A neutral cadmium-on-magnesium antisite in Mg2Cd2S3Se (Cmmm) (simulation box of 32 atoms) was studied in r2SCAN, where its mean outward relaxation of the nearest neighbours around the defect equals 0.056 Å and its maximum atomic displacement in the host lattice equals 0.064 Å. Within r2SCAN, a neutral missing barium atom (site 1 of 2) in Ba3Ti2InO9 (P-3m1) (simulation box of 30 atoms) is found to have a mean outward relaxation of the nearest neighbours around the defect of 0.011 Å and a maximum atomic displacement in the host lattice of 0.129 Å.